Computed values

DFT-r2SCAN predicts that Ba2Pt4AuGe3 [P-4m2] has an imaginary part of the interband dielectric function at 3 eV of 9.9 and an imaginary part of the interband dielectric function at 5 eV of 6.3.